Task: estimate the r²SCAN result for a neutral Ni monovacancy in Ag2 Cu1 Ni1 O4 (P2/m) (32-atom simulation cell).
Answer: mean density of states in a window of roughly ±0.4 eV centred on E$_F$ 0.217 states/eV per atom, spin polarization near E$_F$ -15.95 %, total magnetization of the cell 7.82 μ_B and maximum local spin moment 0.952 μ_B